Formula; Space group; expt.; Theory; Result
Gd6InSn; Fm-3m, No. 225; -; GGA-PBE; "density 8.38 g/cm³; energy above competing phases 7 meV/atom; cohesive energy 3.84 eV/atom; states at Fermi level 0.99 per eV per atom"
MnRhSi; Ima2; -; r2SCAN meta-GGA; "density 7.49 g/cm³; energy above competing phases -82 meV/atom; cohesive energy 5.17 eV/atom; states at Fermi level 0.29 per eV per atom"
BaN2Si; Cmce, No. 64; -; r2SCAN meta-GGA; "density 5.27 g/cm³; energy above competing phases -133 meV/atom; cohesive energy 5.44 eV/atom"
AuLaZn; P63/mmc, No. 194; -; GGA-PBE; "density 9.40 g/cm³; energy above competing phases -27 meV/atom; cohesive energy 3.47 eV/atom; states at Fermi level 0.68 per eV per atom"
CuO6ReSr2; P21/c, No. 14; -; r2SCAN meta-GGA; "density 6.84 g/cm³; cohesive energy 5.45 eV/atom"
CoFe3Pt2; P-3m1, No. 164; -; GGA-PBE; "density 12.67 g/cm³; energy above competing phases 148 meV/atom; cohesive energy 5.17 eV/atom; states at Fermi level 1.49 per eV per atom"
Li7O6Pa; R3, No. 146; -; r2SCAN meta-GGA; "density 4.31 g/cm³; cohesive energy 4.95 eV/atom"
Rb2Zr2O5; P-6m2; -; r2SCAN meta-GGA; "density 4.01 g/cm³; energy above competing phases 82 meV/atom; cohesive energy 5.97 eV/atom"
Br2ClMo; C2/c, No. 15; -; r2SCAN meta-GGA; "density 4.73 g/cm³; energy above competing phases 112 meV/atom; cohesive energy 3.22 eV/atom"
Bi2Ni; C2/m, No. 12; -; GGA-PBEsol; "density 11.44 g/cm³; states at Fermi level 0.47 per eV per atom"
AlGeKO4; Cc, No. 9; -; GGA-PBE; "density 3.05 g/cm³; energy above competing phases -52 meV/atom; cohesive energy 5.18 eV/atom"
In2K3Pt4; Imma, No. 74; -; r2SCAN meta-GGA; "density 9.57 g/cm³; energy above competing phases 38 meV/atom; cohesive energy 3.68 eV/atom; states at Fermi level 0.30 per eV per atom"
FeF2; C2/m; FeF2 (rutile, P42/mnm): density = 4.28 g/cm³; r2SCAN+U; "density 4.04 g/cm³; energy above competing phases 118 meV/atom"
Fe4HfLu; F-43m, No. 216; -; r2SCAN meta-GGA; "density 10.65 g/cm³; energy above competing phases -2 meV/atom; cohesive energy 5.05 eV/atom; states at Fermi level 0.27 per eV per atom"
BaC2O6Zn; R-3c, No. 167; -; GGA-PBE; "density 4.15 g/cm³; energy above competing phases 19 meV/atom; cohesive energy 5.57 eV/atom"
ScB3C3; Pm-3n; -; GGA-PBE; "density 3.57 g/cm³; cohesive energy 6.57 eV/atom; states at Fermi level 0.29 per eV per atom"
LaPRh; I41md, No. 109; -; r2SCAN meta-GGA; "density 7.35 g/cm³; energy above competing phases -21 meV/atom; cohesive energy 5.65 eV/atom; states at Fermi level 0.53 per eV per atom"
BrCaFeO2; C2/m, No. 12; -; r2SCAN+rVV10; "density 4.09 g/cm³; energy above competing phases -6 meV/atom; cohesive energy 5.11 eV/atom"
hexagonal La2O3; P-3m1; density = 6.51 g/cm³ (hexagonal, X-ray); GGA-PBEsol; density 6.78 g/cm³
B4TaTi; P6/mmm, No. 191; -; r2SCAN meta-GGA; "density 8.56 g/cm³; energy above competing phases 11 meV/atom; cohesive energy 7.16 eV/atom; states at Fermi level 0.22 per eV per atom"
hafnium oxysulfide (HfOS); R-3m, No. 166; -; r2SCAN+rVV10; "density 7.61 g/cm³; energy above competing phases 70 meV/atom; cohesive energy 6.99 eV/atom"
MnHPO4·H2O; Ama2, No. 40; -; r2SCAN+U+rVV10; density 2.90 g/cm³
As3Co2IrS3; P21, No. 4; -; r2SCAN meta-GGA; "density 7.67 g/cm³; energy above competing phases 18 meV/atom; cohesive energy 4.32 eV/atom"
InPd6Ta; P4/mmm, No. 123; -; r2SCAN meta-GGA; "density 12.46 g/cm³; cohesive energy 4.91 eV/atom; states at Fermi level 0.12 per eV per atom"